Formula & Symmetry & Case & Method & Remark & Result & observed \\
\hline
ordered Ga0.75Al0.25P0.25As0.75 & P3m1 & +2% (10-10) biaxial strain, out-of-plane dimension fixed & GW (G₀W₀@PBEsol) & - & computed minimum direct band gap 1.370 eV & - \\
Cs3RhClF5 & Cm & - & HSE06 & - & density ρ 3.631 g/cc; ⟨dNN⟩ 2.306 Å; length of lattice vector a 11.68 Å; lattice parameter b 6.742 Å; length of lattice vector c 7.443 Å; lattice parameter β (conventional cell) 99.58 degrees & - \\
Sr4Ni3P & Pmm2 & - & r2SCAN+rVV10 & - & DOS within ~0.2 eV of EF 0.504 states/eV per atom & - \\
cadmoselite (CdSe) & - & -2.4% strain applied along the [1-100] axis & HSE06 & - & computed minimum direct band gap 1.467 eV; hole eff. mass (directional harmonic avg.) 0.313 m_0; energy difference ΔE with respect to the unstrained lattice 2.365 meV/atom; tension-positive uniaxial stress -1.054 GPa & unstrained CdSe (P63mc): hole mass 0.6 m_e; unstrained CdSe (hexagonal, P63mc): band gap 1.7 eV \\
Na4BaAs2 & R-3m & +3% biaxial strain in the (10-10) plane & HSE12 & - & computed minimum direct band gap 1.198 eV & - \\
hafnon (HfSiO4) & - & - & RS-DDH & - & computed bandgap 8.02 eV & HfSiO4 (amorphous): band gap 6.0 eV \\
Mn2CrTe6 & C2/m & at the lattice parameters of V2CrTe6 & PBEsol+DMFT & - & max. long-lived d moment (PM state) 3.137 Bohr magnetons; maximum equal-time d-shell moment 3.392 Bohr magnetons & - \\
UGeS & I4/mmm & - & r²SCAN & doubtful & ΔHf -1.24 eV/atom & - \\